## LiNbPtCd (F-43m)
LDA results
bulk modulus: 176 GPa

## Ca3SnSe4 (No. 221)
BEEF-vdW results
transverse speed of sound in a polycrystal: 2.607 km/s
elastic Debye temperature: 284.3 K

## BaMg5P4 (P-3m1), +0.75% uniaxial strain along [1-100]
HSE06 results
calculated smallest direct gap: 2.215 eV

## NiTe2 (Pnnm)
HSE06 results
density of states within about 0.2 eV of the Fermi level: 0.398 states/eV per atom

## SiHF3 (Cmc21), at 6 GPa
r2SCAN+D3(BJ) results
lowest optical phonon at the zone centre (negative if imaginary): 89.54 cm⁻¹

## Ca3Sc4O9 (R3), on the lattice of Sr3Sc4O9
r2SCAN results
mean distance to the nearest neighbour: 2.145 Å
mean distance from the Ca site to its first shell of neighbours: 2.441 Å

## HfZrS4 (C2/m), -1.5% uniaxial strain along [010]
HSE06+D3(BJ) results
calculated band gap: 1.58 eV

## VFe2Cu (No. 119)
MACE-MPA-0 (machine-learned potential) results
lowest optical phonon at the zone centre (negative if imaginary): 125.7 cm⁻¹

## Mg3HgO4 (No. 47)
LDA results
remark: without LO-TO splitting
highest zone-center phonon: 589 cm⁻¹

## MgSi5 (No. 187)
PBEsol results
formation energy: 0.34 eV per atom

## CaSrF2 (No. 166)
PET-MAD-S 1.6 (machine-learned potential) results
elastic constant C44: 28.88 GPa
Poisson's ratio (Hill average): 0.247
longitudinal speed of sound in a polycrystal: 5.168 km/s
transverse speed of sound in a polycrystal: 2.997 km/s
elastic Debye temperature: 354.4 K

## MgZrAu2Si2 (No. 187)
MACE-MPA-0 (machine-learned potential) results
bulk modulus: 108 GPa

## NaLiMgSe2 (No. 119)
PBEsol results
remark: doubtful: the cell is unstable against strain in DFT
elastic constant C11: 62.06 GPa
elastic constant C12: 8.24 GPa
elastic constant C13: 10.93 GPa
elastic constant C33: 57.17 GPa
elastic constant C44: -10.84 GPa

## ZrTa3Ge4Te4 (No. 107)
HSE06+D3(BJ) results
volume: 20.5 Å³ per atom

## LiAcPH (P4/nmm)
r2SCAN results
calculated smallest direct gap: 1.093 eV

## HgZnPb2Bi4 (No. 82)
vdW-DF3-opt2 results
calculated band gap: 0.00 eV